Simulation summary

[r2SCAN+U] Ba2ZnFeO6 (No. 225): shear modulus = 54.3 GPa, Young modulus = 142 GPa, Poisson coefficient = 0.31, mass density = 6.46 g cm⁻³, bulk modulus B = 125 GPa, elastic anisotropy index Aᵁ = 0.73
[DFT-r2SCAN] Rb4CdV5O15Cl (No. 75): K/μ = 1.98, longitudinal speed of sound = 4.32 km/s, shear wave velocity = 2.37 km/s, mean sound speed = 2.65 km/s, ΘD = 301 K, minimum lattice contribution to the thermal conductivity = 0.74 W/(m K)
[DFT-r2SCAN] Hf2Zr6Co3Au (No. 21): electron occupation of the 5d subshell per gold atom = 9.4, gold 5d band centre (filled states only, Fermi level at zero) = -5.96 eV
[DFT-HSE06] ScSnF5 (No. 71): calculated bandgap = 4.24 eV